Simulation summary

Ge$_{3}$Si$_{3}$N$_{8}$ (space group R3), (10$\bar{1}$0) plane strained biaxially by -1.2% by GGA-PBE -> c lattice constant 5.726 Å, density ρ 4.688 g/cm³, average nearest-neighbor distance 1.766 Å, shortest Ge–neighbor distance in the first coordination shell 1.815 Å, longest Ge bond length in the first coordination shell 1.865 Å, lattice strain perpendicular to the (10$\bar{1}$0) planes 0.810 %
AlBN2 (space group P-3m1) by PBE+D3(BJ) (remark: doubtful) -> c lattice constant 13.74 Å
HfZrNbN3 (space group P3m1), +2.4% biaxial strain in the (10-10) plane by GGA-PBE -> c lattice constant 15.99 Å, density ρ 9.428 g/cm³, average nearest-neighbor distance 2.245 Å, shortest N–neighbor distance in the first coordination shell 2.208 Å, longest N bond length in the first coordination shell 2.357 Å, lattice strain perpendicular to the (10$\bar{1}$0) planes -1.963 %
BaPd$_{2}$PAs (space group P4/mmm), (001) plane strained biaxially by +1% by GGA-PBEsol (remark: doubtful) -> c lattice constant 11.30 Å
tantalum(IV) telluride (TaTe$_{2}$) (space group R$\bar{3}$m), uniaxial [11$\bar{2}$0] strain of -3% by PBE+D3(BJ) -> c lattice constant 20.67 Å, density ρ 9.515 g/cm³, average nearest-neighbor distance 2.781 Å, shortest Te–neighbor distance in the first coordination shell 2.781 Å, longest Te bond length in the first coordination shell 2.793 Å, average transverse strain 0.573 % [measured: unstrained TaTe2 (rhombohedral, R-3m): density = 9.4 g/cm³]
CdZnS$_{2}$ (space group P$\bar{4}$m2), uniaxial [100] strain of -3% by GGA-PBE -> c lattice constant 5.855 Å, density ρ 4.424 g/cm³, average nearest-neighbor distance 2.411 Å, shortest Zn–neighbor distance in the first coordination shell 2.361 Å, longest Zn bond length in the first coordination shell 2.377 Å, average transverse strain 0.923 %
high quartz (silicon dioxide), (10$\bar{1}$0) plane strained biaxially by +1.5% by GGA-PBEsol -> c lattice constant 5.650 Å, density ρ 2.367 g/cm³, average nearest-neighbor distance 1.622 Å, shortest O–neighbor distance in the first coordination shell 1.621 Å, longest O bond length in the first coordination shell 1.627 Å, lattice strain perpendicular to the (10$\bar{1}$0) planes -1.566 % [measured: unstrained SiO2 (β-quartz, P6222): a = 5.01, c = 5.47 Å, density = 2.53 g/cm³]
NiPd (space group P$\bar{3}$m1), uniaxial [11$\bar{2}$0] strain of -1.5% by GGA-PBE -> c lattice constant 12.88 Å, density ρ 10.35 g/cm³, average nearest-neighbor distance 2.549 Å, shortest Pd–neighbor distance in the first coordination shell 2.632 Å, longest Pd bond length in the first coordination shell 2.842 Å, average transverse strain 0.489 %
LaGaTe$_{2}$H$_{2}$ (space group Pmm2) by GGA-PBEsol (remark: doubtful) -> c lattice constant 7.812 Å
InB$_{3}$N$_{4}$ (space group P$\bar{6}$m2) by PBE+D3(BJ) (remark: doubtful) -> c lattice constant 12.87 Å
Li$_{2}$AlGa$_{2}$As (space group P3m1), (10$\bar{1}$0) plane strained biaxially by +3% by GGA-PBEsol -> c lattice constant 6.971 Å, density ρ 3.804 g/cm³, average nearest-neighbor distance 2.648 Å, shortest Li–neighbor distance in the first coordination shell 2.762 Å, longest Li bond length in the first coordination shell 3.160 Å, lattice strain perpendicular to the (10$\bar{1}$0) planes -2.291 %
GaAlP$_{2}$ (space group P$\bar{4}$m2), uniaxial [100] strain of +1.6% by GGA-PBE -> c lattice constant 5.461 Å, density ρ 3.130 g/cm³, average nearest-neighbor distance 2.385 Å, shortest Al–neighbor distance in the first coordination shell 2.380 Å, longest Al bond length in the first coordination shell 2.393 Å, average transverse strain -0.370 %
CdZnO$_{2}$ (space group P3m1), (10$\bar{1}$0) plane strained biaxially by +0.75% by GGA-PBEsol -> c lattice constant 5.679 Å, density ρ 6.218 g/cm³, average nearest-neighbor distance 2.020 Å, shortest O–neighbor distance in the first coordination shell 1.943 Å, longest O bond length in the first coordination shell 2.202 Å, lattice strain perpendicular to the (10$\bar{1}$0) planes -0.998 %
TiVO$_{3}$ (space group R3c), (10$\bar{1}$0) plane strained biaxially by -2% by r²SCAN -> c lattice constant 13.76 Å, density ρ 4.840 g/cm³, average nearest-neighbor distance 1.940 Å, shortest O–neighbor distance in the first coordination shell 1.918 Å, longest O bond length in the first coordination shell 2.109 Å, lattice strain perpendicular to the (10$\bar{1}$0) planes 2.095 %
39R-carborundum (space group R3m), (11$\bar{2}$0) plane strained biaxially by -3% by GGA-PBEsol -> c lattice constant 95.22 Å, density ρ 3.381 g/cm³, average nearest-neighbor distance 1.846 Å, shortest C–neighbor distance in the first coordination shell 1.845 Å, longest C bond length in the first coordination shell 1.869 Å, lattice strain perpendicular to the (11$\bar{2}$0) planes 1.319 % [measured: unstrained SiC (33R, R3m): a = 3.073, c = 82.94 Å (hexagonal axes); unstrained SiC (α, P63mc): density = 3.18 g/cm³ (single crystal, whisker)]
aluminium hydride (AlH$_{3}$) (space group R$\bar{3}$c), (0001) plane strained biaxially by -0.8% by GGA-PBE -> c lattice constant 11.87 Å, density ρ 1.465 g/cm³, average nearest-neighbor distance 1.724 Å, shortest Al–neighbor distance in the first coordination shell 1.724 Å, longest Al bond length in the first coordination shell 1.724 Å, lattice strain perpendicular to the (0001) planes 0.217 % [measured: unstrained AlH3 (R-3c): density = 1.48 g/cm³; unstrained AlH3 (α, R-3c): a = 4.449, c = 11.804 Å]